Calculated properties

Formula, Space group, Case, measured, Method, Remark, Result
FeSi-type ruthenium monosilicide, "P2₁3, cubic", -, -, DFT (PBEsol), -, lowest optical phonon at the zone centre (negative if imaginary) 162.5 cm⁻¹
trigonal Al₂LaGe₂, "P3̄m1, trigonal", -, -, DFT (r2SCAN), -, lowest optical phonon at the zone centre (negative if imaginary) 101.3 cm⁻¹
α-quartz silica, "P3₂21, trigonal", -, electronic permittivity 2.4 (α-quartz), DFT (PBEsol), -, lowest optical phonon at the zone centre (negative if imaginary) 120.0 cm⁻¹; mean electronic relative permittivity 2.496
monoclinic aluminium chloride, "C2/m, monoclinic", at a pressure of 1 GPa, AlCl3 (C2/m) at ambient pressure: refractive index 1.56 (at 589 nm), PBE+D3(BJ), -, lowest optical phonon at the zone centre (negative if imaginary) 118.2 cm⁻¹; mean electronic relative permittivity 3.224; long-wavelength refractive index (mean over directions) 1.796
cubic zirconium nitride, -, (001)-plane biaxial strain: +3%, -, PET-MAD-S 1.6 (machine-learned potential), -, lowest optical phonon at the zone centre (negative if imaginary) 399.3 cm⁻¹
monoclinic Mg₂GeSiN₄, "Pc, monoclinic", at a pressure of 2.5 GPa, -, DFT (PBEsol), -, lowest optical phonon at the zone centre (negative if imaginary) 167.7 cm⁻¹; mean electronic relative permittivity 4.687; long-wavelength refractive index (mean over directions) 2.165
trigonal ZnPbSSe, "P3m1, trigonal", -, -, PET-OMat-S (machine-learned potential), -, lowest optical phonon at the zone centre (negative if imaginary) 27.67 cm⁻¹
rhombohedral lutetium tantalate, "R3̄m, rhombohedral", -, -, DFT (r2SCAN), -, lowest optical phonon at the zone centre (negative if imaginary) -55.03 cm⁻¹
cubic perovskite BTO, -, at a pressure of 4 GPa, -, DFT (PBEsol), doubtful, lowest optical phonon at the zone centre (negative if imaginary) -134.8 cm⁻¹
zincblende gallium arsenide, "F4̄3m, cubic", -2% axial strain in the [001] direction, -, Tersoff (force field), -, lowest optical phonon at the zone centre (negative if imaginary) 349.0 cm⁻¹
orthorhombic Cu₃Rh, "Cmmm, orthorhombic", (001)-plane biaxial strain: -0.75%, -, DFT (PBEsol), -, lowest optical phonon at the zone centre (negative if imaginary) 90.96 cm⁻¹
tetragonal Hf₂Ba₂N₃F₃, "P4̄m2, tetragonal", -, -, PET-MAD-S 1.6+D3(BJ) (machine-learned potential), -, lowest optical phonon at the zone centre (negative if imaginary) 79.51 cm⁻¹
monoclinic Co₃RuSi₈, "C2/m, monoclinic", -, -, PET-OMat-S (machine-learned potential), -, lowest optical phonon at the zone centre (negative if imaginary) 45.12 cm⁻¹
rhombohedral ZrCs₄GeCl₁₂, "R3̄m, rhombohedral", -, -, DFT (PBEsol), -, lowest optical phonon at the zone centre (negative if imaginary) 26.23 cm⁻¹; mean electronic relative permittivity 3.031; long-wavelength refractive index (mean over directions) 1.741
BaCaNb2O6, Pmm2, -, -, MACE-MPA-0 (machine-learned potential), -, lowest optical phonon at the zone centre (negative if imaginary) -85.19 cm⁻¹
Pb8Sb4OH2, I4/mmm, -, -, MACE-MPA-0 (machine-learned potential), -, lowest optical phonon at the zone centre (negative if imaginary) -133.4 cm⁻¹
trigonal ordered AlAs₀.₂₅Sb₀.₇₅, "P3m1, trigonal", -, -, PET-MAD-S 1.6 (machine-learned potential), -, lowest optical phonon at the zone centre (negative if imaginary) 44.35 cm⁻¹
trigonal Pd₉Pt₂Mn, "P3̄m1, trigonal", -, -, SevenNet-l3i5 (machine-learned potential), -, lowest optical phonon at the zone centre (negative if imaginary) 71.54 cm⁻¹
WMoS3Se, P3m1, "-4.5% biaxial strain in the (0001) plane, other dimensions held", -, PBE+D3(BJ), -, lowest optical phonon at the zone centre (negative if imaginary) 40.61 cm⁻¹; mean electronic relative permittivity 13.32; long-wavelength refractive index (mean over directions) 3.650
TaSi4C5, Imm2, -, -, MACE-MPA-0 (machine-learned potential), -, lowest optical phonon at the zone centre (negative if imaginary) 129.1 cm⁻¹
rock-salt ScAs, Fm-3m, +1% biaxial strain in the (001) plane, -, DFT (PBE), -, lowest optical phonon at the zone centre (negative if imaginary) 218.5 cm⁻¹
monoclinic W₂GeSiO₈, "C2/m, monoclinic", -, -, SevenNet-0 (machine-learned potential), -, lowest optical phonon at the zone centre (negative if imaginary) 93.85 cm⁻¹
cubic barium fluoride, -, (110)-plane biaxial strain: -1%, "unstrained BaF2 (fluorite, Fm-3m): electronic permittivity 2.15 (298 K)", DFT (PBE), -, lowest optical phonon at the zone centre (negative if imaginary) 170.4 cm⁻¹; mean electronic relative permittivity 2.327
NiZrO3, R-3, -, -, SevenNet-0 (machine-learned potential), -, lowest optical phonon at the zone centre (negative if imaginary) 144.9 cm⁻¹